compound; symmetry; system; method; density of states within about 0.4 eV of the Fermi energy [states/eV per atom]
MgLaNi2As2; C2/m; Cd dopant on a Mg site (CdMg), 1 of 4 replaced; optPBE-vdW; 0.501